Calculated properties

Task: estimate the RPBE result for a sheet of NbMoTe4.
Answer: electron work function 4.92 eV

Q: What does DFT-PBE give for a sheet of tantalum diselenide (TaSe2)?
A: The electron work function is 5.39 eV.

Q: What does DFT (LDA) give for a sheet of VSnS2Se2?
A: The electron work function is 5.85 eV.

Task: estimate the DFT-PBE result for a sheet of HfTi2Se6 (in-plane uniaxial ε = +1.2%, ⊥ shortest lattice translation).
Answer: electron work function 5.22 eV

Q: What does DFT-PBE give for a sheet of WVS2Te2 (isotropic in-plane strain of +1.5%) (remark: doubtful)?
A: The electron work function is 4.73 eV.

Q: What does DFT-PBEsol give for a sheet of SbVTe4 (-1.5% uniaxial strain in its plane, at right angles to a shortest lattice vector)?
A: The electron work function is 4.97 eV.

Task: estimate the DFT-PBEsol result for a sheet of TiZrSe2Te2.
Answer: electron work function 5.13 eV

Task: estimate the PBE+SOC result for a sheet of MoReS4.
Answer: electron work function 4.53 eV

Q: What does revPBE give for a sheet of niobium disulfide (NbS2)?
A: The electron work function is 6.00 eV.

Q: What does DFT-PBEsol give for a sheet of TaWS4 (in-plane uniaxial ε = -1.5%, ⊥ shortest lattice translation)?
A: The electron work function is 5.85 eV.

Task: estimate the PW91 result for a sheet of VSnSe4 (-0.75% biaxial strain in its plane).
Answer: electron work function 5.64 eV

Q: What does DFT-PBEsol give for a sheet of MoSnS2Se2?
A: The electron work function is 5.39 eV.